Simulation summary

Crystal & Symmetry & Functional & Remark & Result \\
\hline
Os3MgB4 & Cmcm & HSE06 + SOC & - & intrinsic Seebeck coefficient at 300 K 0 μV/K; intrinsic Seebeck coefficient at 600 K -2 μV/K; intrinsic Seebeck coefficient at 900 K -2 μV/K \\
CdAg4Ge2S7 & Cc & r2SCAN + SOC & The undoped crystal's own electrons and holes change the coefficient by 10 μV/K or more up to 10¹⁸ per cm³ at 900 K, and the second set's often at heavier doping and lower temperature too. Those values hang on the gap, and on giving electrons and holes the same relaxation time. r2SCAN usually makes a gap too narrow. HSE06 gives these bands a gap of 1.85 eV & intrinsic Seebeck coefficient at 600 K -836 μV/K \\
Zr3Al4C6 & R-3m & HSE06 + SOC & - & intrinsic Seebeck coefficient at 300 K -2 μV/K \\
Bi2Se2S & Immm & r2SCAN + SOC & The undoped crystal's own electrons and holes change the coefficient by 10 μV/K or more up to 10¹⁹ per cm³ at 300 K, up to 10²⁰ at 600 K and up to 10²⁰ at 900 K, and the second set's often at heavier doping and lower temperature too. Those values, of which some even have their sign reversed, hang on the gap, and on giving electrons and holes the same relaxation time. r2SCAN usually makes a gap too narrow. HSE06 gives these bands a gap of 0.10 eV & undoped thermopower at 900 K with ∇T along c -2 μV/K \\
Bi2CaO5 & Cmcm & HSE06 + SOC & - & intrinsic Seebeck coefficient at 300 K -1 μV/K; intrinsic Seebeck coefficient at 600 K -3 μV/K; intrinsic Seebeck coefficient at 900 K -5 μV/K \\
In5S5Br & Pmn21 & r2SCAN + SOC & - & Seebeck coefficient Sa of the undoped material at 600 K -427 μV/K; Sb (undoped, 600 K) -561 μV/K; undoped thermopower at 600 K with ∇T along c 210 μV/K \\
ZrInCuS3 & Cmcm & r2SCAN + SOC & The undoped crystal's own electrons and holes change the coefficient by 10 μV/K or more up to 10¹⁸ per cm³ at 600 K and up to 10¹⁹ at 900 K, and the second set's often at heavier doping and lower temperature too. Those values hang on the gap, and on giving electrons and holes the same relaxation time. r2SCAN usually makes a gap too narrow. HSE06 gives these bands a gap of 1.14 eV & Seebeck coefficient Sa of the undoped material at 300 K -832 μV/K; Sb (undoped, 300 K) 1133 μV/K \\
Sr5Bi2OS & P4/mmm & HSE06 + SOC & - & Seebeck coefficient Sa of the undoped material at 600 K 285 μV/K; Seebeck coefficient Sa of the undoped material at 900 K 190 μV/K; undoped thermopower at 600 K with ∇T along c -801 μV/K; undoped thermopower at 900 K with ∇T along c -624 μV/K \\